FrLuS2 (space group No. 166) | mTASK | calculated band gap: 3.93 eV
Rb2MgCl2I2(100) slab (space group No. 139), film thickness 12.7 Å | HSE06 | calculated direct band gap: 4.149 eV
La5P4Sb (space group C2/m), neutral La vacancy (next to 6 P), 30-atom cell | r²SCAN | average nearest-neighbor outward relaxation at the defect site: 0.220 Å | maximum host-atom displacement: 0.257 Å
B2NP(100) slab (space group No. 31), film thickness 10.0 Å | HSE06 | EA: 3.76 eV
La2WO6 (space group P21/c) | PBEsol | E_f: -3.03 eV per atom [experimental value: La2WO6 (phase not stated): formation enthalpy -2807 kJ/mol, or -3.233 eV/atom]
Ti2Ta2CoRu3Al8 (space group No. 42) | r²SCAN | average distance between Ru and its 12 nearest neighbours: 2.682 Å
PbSnS2 (space group No. 12), neutral Sn vacancy (VSn) (site 1 of 3), 48-atom supercell, elemental reference states | optB88-vdW (remark: doubtful: it includes the strain energy of another functional's geometry) | energy of formation: 1.44 eV
Rh2PdZn3 (space group P4/mmm), neutral H interstitial, 24-atom cell | HSE06 | N(E) within ~0.4 eV of E_F: 0.252 states/eV per atom
Ca2IrNi4Sb3 (space group C222), Ge substituting for Sb (4-fold site), 1 in 9 | LDA | N(E) within ~0.4 eV of E_F: 0.859 states/eV per atom
IrSbS (space group Pca21), (010) surface, 18.1 Å film | HSE06 | surface energy γ: 1.71 J/m^2
Sn2HfSiO6 (space group No. 146), neutral Sn interstitial (Sn_{i}), 40-atom supercell, elemental reference states | MACE-MPA-0 (machine-learned potential) (remark: doubtful: it includes the strain energy of another functional's geometry) | energy of formation: 1.63 eV
Fe6Co3Pt4Ni3 (space group No. 65) | r²SCAN | N(E) within ~0.4 eV of E_F: 0.592 states/eV per atom | spin polarisation of the electronic states near the Fermi level: -59.29 % | maximum local spin moment: 3.219 μB
ThCr2Si2-type BaRu2As2(101) slab, film thickness 3.9 Å | rev-vdW-DF2 (remark: doubtful: the gap is so narrow that the bands may be crossed or inverted) | calculated direct band gap: 0.108 eV
TiAgAl2(100) slab (space group No. 119), film thickness 7.8 Å | HSE06 (remark: doubtful: it includes the strain energy of another functional's geometry) | surface energy γ: 1.67 J/m^2
rock-salt scandium monosulfide (space group No. 225), Cr dopant on a Sc site (CrSc), 1 of 16 replaced | r²SCAN | lattice parameter along the a axis: 5.220 Å | average distance from the dopant site to its 6 nearest neighbors: 2.600 Å | atomic volume change ΔΩ/Ω_0: 0.106 %
W3Sn (space group No. 223) | r²SCAN | E_f: 0.39 eV per atom